Computed values

Q: What does HSE06 give for cubic RbNa2Bi (space group Fm-3m)?
A: The theoretical smallest valence-to-conduction band separation at the same k-point is 0.51 eV.

Q: What does r2SCAN give for the (111) surface of Zr2TcOs (space group Fm-3m)?
A: The electron work function is 3.6 eV.

Task: estimate the r2SCAN+rVV10 result for hexagonal CsLuSe2 (space group P6_3/mmc).
Answer: volumetric mass density 6.29 g/cc, ΔE vs. competing phases -75 meV per atom and crystal binding energy relative to isolated atoms 4.65 eV atom⁻¹

Q: What does r2SCAN+rVV10 give for rhombohedral MgGaCl3 (space group R-3)?
A: The theoretical electronic band gap is 3.8 eV.

Task: estimate the r2SCAN result for the (3-2-12) surface of Er3Pt4 (space group R-3).
Answer: electron work function 3.7 eV

Task: estimate the r2SCAN+rVV10 result for trigonal Hf2Tl3C (space group P-3m1).
Answer: ΔHf -0.4 eV atom⁻¹

Q: What does HSE (33% exchange) defect energies with mass action give for ZnTe, doped with 10^17 cm⁻³ P, grown at 900 °C with anion share 0.4 (remark: in holes, at the solubility limit)?
A: The log10 of the doping limit in cm⁻³ is 19.21.

Q: What does an optimally tuned hybrid (PBE-based, with a spin-orbit correction) give for cubic ZnIr2Se4 (space group Fd-3m)?
A: The theoretical energy difference ΔEg between the smallest direct and fundamental band gaps using the optimally tuned (OT) hybrid is 0.02 eV.